Q: What does RPBE on rescaled r2SCAN geometries give for a free-standing 0.46 nm diameter [100] nanowire of NiAl (space group Pm-3m) (4 atoms per repeat, as Al2Ni2, 300 K, current along the wire) (remark: not checked against measurements; the relaxation wasn't fully converged; its moments gain little, and may vanish with more k-points)?
A: The ballistic conductance is 3.97 G₀, the ballistic conductance per cross-sectional area is 1.81 ×10¹⁵ S/m², the ratio to the bulk's ballistic conductance per area is 1.87, the ratio to the bulk's conductivity (at the same constant relaxation time) is 1.34 and the share of the ballistic conductance in the majority spin channel is 60 %.

Task: estimate the B3LYP-D4/C-PCM result for the intermediate in the aqueous cleavage of the Si-O bond of Si(OH)3-OH by HF2⁻ (1 further explicit water, etchant at 1 mol/L, associative path; at this point: adduct).
Answer: Si-O distance (bond to the leaving group) 1.786 Å, Si-F distance (new bond) 1.743 Å and angle between the new bond and the bond to the leaving group 178 degrees

Q: What does r2SCAN+rVV10 give for an isolated slab with 6 metal-atom layers built from bulk P42/nmc ZrO2 in the (001) orientation (2 adsorbed HCl per face per 26 Å² surface unit cell, indices based on a 3.6 × 3.6 × 5.2 Å unit cell) (remark: not checked against measurements)?
A: The surface energy (mean of both faces, relative to the crystal and free HCl at 0 K) is -0.19 J/m2, the energy relative to the bulk monoclinic (P21/c) phase and free HCl at 0 K is 10.2 meV per cation, the energy of the crystal that it was cut from relative to the bulk monoclinic (P21/c) phase is 60.9 meV per cation and the energy change from the bare film (per HCl taken up, negative if favorable) is -1.482 eV.

Q: What does scalar-relativistic PBE0 give for an isolated neutral C–Pd atom pair (lowest electronic state found, head-on collision, vs. center-of-mass energy) (remark: not checked against measurements)?
A: The distance of closest approach (at 1000 eV) is 0.4085 Å and the distance of closest approach (at 3000 eV) is 0.2636 Å.

Q: What does LAK ΔSCF on r2SCAN geometries give for an In atom (with a share of the trapped electrons; neighbours O at 2.11, 2.13, 2.14, 2.22 and 2.39 Å; nearest metal In at 2.99 Å; 2.27 Å from the defect) at an O vacancy (charge 0; the missing O was bonded to 3 In and 1 Zn; nearest metals In at 1.9 Å, In at 2.2 Å, Zn at 2.3 Å, In at 2.3 Å and Zn at 3.2 Å) in amorphous In-Ga-Zn-O (In:Ga:Zn = 4:2:3) (remark: not checked against measurements; a learned potential made the glass; it may ionize in a larger cell)?
A: The core-level In 3d binding-energy shift (relative to its element's mean in the defect-free film) is -0.33 eV.

Q: What does r2SCAN on HSE06 geometries give for F at an interstitial site paired with a F atom occupying an O lattice site in monoclinic HfO2 (charge -1, spin 1/2, on the O site with 3 Hf at a mean 2.08 Å, about C1 symmetry, nucleus: F with 3 Hf at 2.19 to 2.65 Å, 1 F at 2.23 Å and 3 O at 2.35 to 2.47 Å, part of the defect, 2.65 Å from the atom with the most spin)?
A: The net spin on the atom (in its Voronoi cell) is 0.006 electrons.

Task: estimate the rev-vdW-DF2//r2SCAN+rVV10 result for the reaction C3H9Si* + H2 → C3H10Si + H* at a full inhibitor layer of (dimethylamino)trimethylsilane (bound by SiMe3(NMe2) + H* → SiC3H9* + C2H7N; 2.0 per nm²) on (0001) surface of β-Si3N4 with 6.0 OH and 6.0 NH groups per square nanometre (cell footprint 1.50 nm²) (remark: r2SCAN+rVV10 missed its lab check on layers' densities and losses; the slab has a lower form).
Answer: activation barrier (from the adsorbed state) 2.55 eV, transition-state energy (relative to the separated reactants) 2.52 eV, reaction energy (from the separated reactants to the adsorbed products) 0.97 eV, reaction energy (from the separated reactants to the separated products) 1.36 eV and desorption energy of the gaseous product 0.39 eV

Task: estimate the r2SCAN with HSE06 band edges + a hydrogenic model with r2SCAN's band mass result for K at an interstitial site in wurtzite ZnO (remark: a lower state may be missing; the host's gap may be too narrow).
Answer: transition level above valence band (+1/0) 2.51 eV and transition level below conduction band (+1/0) 0.03 eV

Task: estimate the DFT-r2SCAN result for a freestanding 3.08-nm-thick (111)-oriented thin film of Ag (space group #225) (13 monolayers, 300 K, transport along [1-21]) (remark: not checked against measurements).
Answer: ballistic conductance per width (Fermi level shifted by -0.2 eV) 32.9 G₀/nm, ballistic conductance per width (Fermi level shifted by -0.1 eV) 33.0 G₀/nm, ballistic conductance per width (Fermi level shifted by +0.1 eV) 33.7 G₀/nm and ballistic conductance per width (Fermi level shifted by +0.2 eV) 33.9 G₀/nm

Task: estimate the ωB97X-D3(BJ) result for gaseous Mo(CO)5⁻ (doublet, anion of: pentacarbonylmolybdenum).
Answer: shortest Mo-C distance (center to ligand) 1.933 Å, longest Mo-C distance (center to ligand) 2.030 Å, smallest C-Mo-C angle 89 degrees and largest C-Mo-C angle 172 degrees

Task: estimate the harmonic transition-state theory on r2SCAN+rVV10//rev-vdW-DF2 result for CH3NC(CH3)(O)NCH3* → CH3NC(CH3)O* + CH3N* on Rh(111) (remark: the same calculation in rev-vdW-DF2 missed its lab check on barriers; the slab's lower magnetic state isn't used).
Answer: log10 of the forward rate constant in s⁻¹ (200 °C) 11.1, log10 of the forward rate constant in s⁻¹ (300 °C) 11.6, log10 of the forward rate constant in s⁻¹ (400 °C) 11.9 and log10 of the backward rate constant in s⁻¹ (300 °C, per site at unit coverages) -5.7

Q: What does a collision-limit estimate on PBE0-D3(BJ) give for the gas-phase reaction HfCl3I → HfCl2I + Cl (remark: not checked against measurements)?
A: The log10 of an upper bound on the high-pressure rate constant in s⁻¹ (200 °C) is -37.9, the log10 of an upper bound on the high-pressure rate constant in s⁻¹ (300 °C) is -28.3 and the log10 of an upper bound on the high-pressure rate constant in s⁻¹ (400 °C) is -21.5.

Task: estimate the r2SCAN with HSE06 band edges result for a B atom occupying a F lattice site in trigonal YOF (using elemental reference phases for the atomic chemical potentials) (remark: an unsure finite-size correction; not checked against measurements).
Answer: formation energy with Fermi level in mid gap 6.97 eV and most stable charge with Fermi level in mid gap 4 e

Q: What does a collision-limit estimate on r2SCAN-D4//PBE0-D3(BJ) give for the gas-phase reaction SiMe2F2 → SiMe2F + F (remark: not checked against measurements)?
A: The log10 of an upper bound on the high-pressure rate constant in s⁻¹ (200 °C) is -55.6, the log10 of an upper bound on the high-pressure rate constant in s⁻¹ (300 °C) is -42.8 and the log10 of an upper bound on the high-pressure rate constant in s⁻¹ (400 °C) is -33.8.

Task: estimate the B2GP-PLYP-D3(BJ)//ωB97X-D3(BJ) result for the gas-phase ion-pair formation e⁻ + Ge(OAc)2 → Ge(OAc)⁺ + OAc⁻ + e⁻ (remark: not checked against measurements).
Answer: thermochemical threshold energy at 0 K 7.74 eV

Task: estimate the ωB97M-V//ωB97X-D3(BJ) result for the gas-phase dipolar dissociation e⁻ + NbF5(PH3) → NbF5⁻ + PH3⁺ + e⁻ (remark: not checked against measurements).
Answer: thermochemical threshold energy at 0 K 8.35 eV

Task: estimate the r2SCAN-D4/SMD//B3LYP-D4 result for the aqueous cleavage of the B-N bond of B(NH2)(OH)-NHB(NH2)2 (a cluster model of boron nitride) by OH⁻ (associative attack at 1 molar etchant, with 3 more water molecules included explicitly) (remark: this method missed its lab check).
Answer: Gibbs energy barrier at 25 °C (largest rise from the reactants or any minimum reached first) 78.5 kJ/mol and log10 of the Eyring rate per bond in s⁻¹ (25 °C, 1 mol/L of etchant) -1.0

Q: What does PBEsol ΔSCF on r2SCAN+rVV10 geometries give for a Br atom (bonded to Hf, and to 2 W of the surface; one of 2 alike) of intact adsorbed HfBr4 on pristine tungsten (110) substrate (coverage = 0.88/nm2) (remark: not checked against measurements; at best metastable, as a reacted form is lower)?
A: The core-level Br 3d5/2 binding-energy shift (relative to Br bonded to Hf in gaseous HfBr4, after adding the adsorbate-free surface's work function) is -1.47 eV.

Q: What does RPBE on rescaled r2SCAN geometries give for H at an interstitial site in Ta2AlC (space group #194) (lowest-energy site, H referenced to gas-phase H2) (remark: not checked against measurements)?
A: The solution energy (without zero-point energy) is 0.54 eV and the solution energy (with zero-point energy from r2SCAN) is 0.57 eV.

Q: What does HSE06 ΔSCF on r2SCAN geometries give for H at an interstitial site paired with a P atom occupying a Si lattice site in sinoite (Si2N2O) (charge -2, atom: P with 2 N at 1.78 to 1.82 Å and 1 Si at 2.28 Å, part of the defect) (remark: such values missed their lab check, which had only other elements)?
A: The core-level P 2p binding-energy shift (relative to P on Si's site at charge +1) is -7.37 eV.

Q: What does rev-vdW-DF2//r2SCAN+rVV10 give for the reaction Al* + 3 F* + 2 HBr(g) → Al vacancy + AlFBr2(g) + 2 HF(g) at a top Al atom (originally bonded to 5 F) on α-AlF3(01-12), five-coordinated site (simulation cell with a 1.92 nm² cross-section parallel to the surface) (remark: r2SCAN+rVV10 missed its lab check on which materials etch)?
A: The overall reaction energy per atom removed is 5.25 eV.

Q: What does DFT-r2SCAN give for N on O's site next to interstitial H in HfSiO4 (space group I41/amd) (charge +2, C1 symmetry)?
A: The distance H···O (to the nearest acceptor that the defect's H faces) is 1.968 Å, the bond length N-H (at the defect) is 1.029 Å and the net spin moment is 0 μB.

Task: estimate the B2GP-PLYP-D3(BJ)//ωB97X-D3(BJ) result for the gas-phase dissociative electron attachment e⁻ + Se(iPr) → Se + iPr⁻ (remark: not checked against measurements).
Answer: thermochemical threshold energy at 0 K 2.85 eV

Task: estimate the HISS result for Na at an interstitial site paired with a substitutional Pt atom in diamond cubic Si (μ_tot(q = +1) = 0 μB, μ_tot(q = 0) = 1 μB) (remark: the spin is unsure; such values missed their lab check).
Answer: emission width at 0 K (electron capture at charge +1) 0.11 eV